DFT results

Calculations on Fe diffusing by the vacancy mechanism in OsAl in Pm-3m (substitutional on the Al site, paired with an Al vacancy, chemical potentials limited by the elemental phases or spontaneous vacancy formation, competing compounds neglected) with PBEsol on r²SCAN geometries (remark: the same calculation in r2SCAN missed its lab check; diffusion in real samples may be far faster) yield an activation energy of diffusion with equilibrium vacancies (Os-rich) of 6.58 eV and an activation energy of diffusion with equilibrium vacancies (Al-rich) of 7.29 eV.